Pb4S3Te in R-3m by PBEsol (remark: doubtful) → electron effective mass 0.12 m₀
Sc2AsPO8 in I-4m2, +1.5% (001) biaxial strain, out-of-plane dimension fixed by mBJ (remark: doubtful: the k-points may have missed a band edge, or a crossing of bands) → electron effective mass 1.05 m₀